Simulation summary

compound & theory & remark & distance to the nearest Cu atom (at its lowest site) [Å] & height above the clean surface's outermost atom (at its lowest site) [Å] & Bader charge (at its lowest site) [e] & magnitude of its Hirshfeld spin moment (at its lowest site) [μB] \\
\hline
isolated Mo adatom on Cu(111) with 25% Bi in the top layer & r²SCAN+rVV10 & the adatom is metastable, as it's lower once it enters or rearranges the surface; functionals disagree on its spin; the added element's arrangement is assumed & 2.61 & 1.09 & 0.42 & 3.33 \\